Computed values

Ba2Cu3 (R-3m)
functional: r2SCAN
density of states within about 0.2 eV of the Fermi level: 0.502 states/eV per atom
Drude plasma energy (mean over directions): 3.476 eV
Drude plasma energy (in the basal plane): 3.401 eV
Drude plasma energy (along c): 3.621 eV
resistivity times mean free path, ρλ (mean over directions): 21.02 10⁻¹⁶ Ω m²
resistivity times mean free path, ρλ (in the basal plane): 21.81 10⁻¹⁶ Ω m²